GeNb2Ti in Cmcm; LDA+SOC; density of states within about 0.2 eV of the Fermi energy 0.784 states/eV per atom
Ge2NpRh2 in I4/mmm; BEEF-vdW (remark: doubtful: the cell isn't fully relaxed); density of states within about 0.2 eV of the Fermi energy 2.521 states/eV per atom; degree of spin polarisation around EF 81.56 %; maximum local spin moment 4.002 μ_B